{"compound": "Ag(111) in contact with Ti-terminated Ti3SiC2(0001)", "method": "r2SCAN+rVV10", "work of separation [J m-2]": 3.22, "work of adhesion Wad (at most 2γ_metal) [J m-2]": 2.48, "Young's contact angle [degrees]": 0, "separation between the metal and substrate slabs [angstrom]": 2.43}
{"compound": "film of fcc Au(100) on tetragonal Ga2Te5(121)", "method": "r2SCAN+rVV10", "remark": "this method failed a lab check: work of separation", "work of separation [J m-2]": 1.21}
{"compound": "Fm-3m KCl(100) on Pmn21 AgCu2PS4(010)", "method": "r2SCAN+rVV10", "work of separation [J m-2]": 0.238, "shortest distance across the interface [angstrom]": 2.36, "interface dipole (ID) [eV]": -0.730}
{"compound": "film of cubic Co2MnSi(111) on rhombohedral Al2O3(0001)", "method": "r2SCAN+rVV10", "remark": "this method failed a lab check: work of separation", "work of separation [J m-2]": 1.83}
{"compound": "film of rock-salt MgO(100) on tetragonal AcOBr(001)", "method": "r2SCAN+rVV10", "work of separation [J m-2]": 0.297, "shortest distance across the interface [angstrom]": 3.01, "interface dipole (ID) [eV]": 0.268}
{"compound": "P63/mmc MnAs(10-10) on P63/mmc BN(0001)", "method": "r2SCAN+rVV10", "remark": "this method failed a lab check: work of separation", "work of separation [J m-2]": 0.299}
{"compound": "film of cubic TiN(100) on hexagonal Pt2B(0001)", "method": "r2SCAN+rVV10", "work of separation [J m-2]": 2.16, "shortest distance across the interface [angstrom]": 2.73, "work function of TiN minus that of Pt2B [eV]": -2.56}
{"compound": "film of rhombohedral Ni3Se2(01-12) on c-BN(110)", "method": "r2SCAN+rVV10", "remark": "this method failed a lab check: work of separation", "work of separation [J m-2]": 0.247}
{"compound": "film of hexagonal WC(10-10) on monoclinic HfO2(11-1)", "method": "r2SCAN+rVV10", "remark": "this method failed a lab check: work of separation", "work of separation [J m-2]": 1.25}
{"compound": "Cu(001) in contact with TaC(110)", "method": "r2SCAN+rVV10", "work of separation [J m-2]": 3.61, "work of adhesion Wad (at most 2γ_metal) [J m-2]": 3.61, "Young's contact angle [degrees]": 38.3, "separation between the metal and substrate slabs [angstrom]": 1.89}
{"compound": "film of cubic AlP(111)A on hexagonal ZnS(0001)B", "method": "r2SCAN+rVV10", "work of separation [J m-2]": 2.50, "shortest distance across the interface [angstrom]": 2.26, "interface dipole (ID) [eV]": -0.622}
{"compound": "film of fluorite-type PtIn2(111) on hexagonal Si3N4(0001)", "method": "r2SCAN+rVV10", "remark": "this method failed a lab check: work of separation", "work of separation [J m-2]": 1.93}